Simulation summary

crystal  system  functional  remark  C_Q (e²qQ/h) of ¹¹⁵In [MHz]
amorphous indium gallium zinc oxide with an atomic ratio of In:Ga:Zn = 1:1:4  In atom (bonded to 5 O at 2.07 to 2.28 Å), defect-free, quenched sample 6  r2SCAN with semicore states  such values missed their lab check, which had only other elements; a learned potential made the glass  -293